DFT results

DFT-r2SCAN predicts that Mg3RhIn in Cmcm (remark: metallic, and in good metals electrons carry most of the heat) has a bulk-to-shear modulus ratio of 2.45, a longitudinal speed of sound of 4.67 km s⁻¹, a sound velocity vT (shear mode) of 2.40 km s⁻¹, an average acoustic velocity of 2.69 km s⁻¹, a Debye temperature TD of 297 K and a κph,min of 0.73 W m-1 K-1.